Within PET-MAD-S 1.6 (machine-learned potential), the (110) TaTiGe$_2$Si$_2$ surface [F222] (8.4 Å film) is found to have a surface energy σ of 2.27 J/m². MnFeNi2 [P4mm] was studied in MEAM (force field), where its isotropic shear modulus μ (Hill approximation) equals 59.62 GPa, its VRH-averaged elastic modulus E equals 159.7 GPa, its elastic tensor component C$_{11}$ equals 282.4 GPa, its elastic tensor component C$_{12}$ equals 81.26 GPa, its elastic tensor component C$_{13}$ equals 136.8 GPa and its elastic tensor component C$_{33}$ equals 220.0 GPa. The (11-20) surface of CdGeN2 [P3m1] (9.9 Å film) was studied in PET-OMAD-S (machine-learned potential), where its surface energy σ equals 0.61 J/m². Within DFT-PBE, a (110)-oriented surface of Nb$_3$Al$_8$ intermetallic [C2/m] (7.1 Å film) is found to have an avg. NN distance r$_{NN}$ of 2.704 Å, a distance between the top and bottom atomic planes of the slab of 6.580 Å and a minimum atomic pair distance r$_{min}$ of 2.676 Å. the (001) tetragonal rutile vanadium dioxide surface (7.1 Å film) was studied in DFT-PBEsol, where its average DOS within approximately ±0.2 eV of the Fermi level equals 0.466 states/eV per atom, its spin polarisation near the Fermi level equals 92.20 % and its max. atomic spin moment m$_s$ equals 1.005 Bohr magnetons. A neutral gallium vacancy in InGaN$_2$ (indium gallium nitride) [P$\bar{4}$m2] (32-atom cell, from the pure elements) was studied in DFT-PBEsol, where its defect formation enthalpy ΔH$_f$ equals 7.39 eV. Within DFT-PBEsol, Hf$_2$Ti$_2$NbN$_5$ (hafnium titanium niobium nitride) [Imm2] is found to have an a of 3.087 Å, a lattice parameter b of 4.380 Å, a lattice constant c of 15.47 Å, a calculated density of 9.775 g/cm^3, an avg. NN distance r$_{NN}$ of 2.165 Å and a minimum atomic pair distance r$_{min}$ of 2.130 Å. Within DFT-PBE, the (110) surface of ZrTiGe2Si2 [F222] (4.4 Å film) is found to have an average DOS within approximately ±0.2 eV of the Fermi level of 0.527 states/eV per atom. A neutral Sr vacancy (site 1 of 3) in Sr3VMnO8 [R3m] (26-atom cell) was studied in DFT-r2SCAN (remark: doubtful: the moment doesn't fit the electron count, so bands are partly filled on this k-mesh), where its total spin magnetic moment of the cell equals 2.125 Bohr magnetons and its max. atomic spin moment m$_s$ equals 1.155 Bohr magnetons. A neutral Sr vacancy in SrPtAs [P63/mmc] (24-atom cell, from the pure elements) was studied in DFT-PBE, where its defect formation enthalpy ΔH$_f$ equals 3.96 eV. A sheet of Bi$_2$Te$_3$ (bismuth(III) telluride) [R$\bar{3}$m] (1 layer) was studied in r2SCAN+rVV10, where its ionization energy equals 5.64 eV. Measurements on Bi2Te3 (R-3m) find an ionisation energy of 5.3 eV (photoemission threshold). A (010)-oriented surface of ZrTiSi$_4$ (zirconium titanium silicide) [Amm2] (7.2 Å film) was studied in DFT-PBE, where its work function equals 4.35 eV. Within DFT-PBE, Li7Mg [Im-3m] is found to have a V/N of 20.2 Å3/atom. RbF (rubidium fluoride) [Fm$\bar{3}$m] was studied in HSE06@PBE, where its calculated energy band gap equals 8.11 eV. Experimentally, RbF (Fm-3m) has a band gap of 10.3 eV (rock salt, mostly low-temperature values). the (110) zinc blende magnesium selenide surface (12.6 Å film) was studied in RPBE, where its electron affinity equals 3.21 eV. Within DFT-PBEsol, KLiBi$_2$O$_6$ (potassium lithium bismuth oxide) [R32] is found to have a V/N of 13.6 Å3/atom.